[PBEsol + Landauer transport] S solutes at the coherent Σ3 (112) twin, tilt axis [1-10], in bcc W, occupying W lattice sites, 1.36 solutes per nm² (remark: the same calculation in r2SCAN missed its lab check on pure metals' clean boundaries; the functionals differ widely on the added resistance; may not be converged): ΔRA relative to the clean boundary = 0.136 fΩ m², specific resistance = 1.10 fΩ m², average reflection probability R = 50.3 %, G/A (Landauer) = 0.4578 ×10¹⁵ S/m²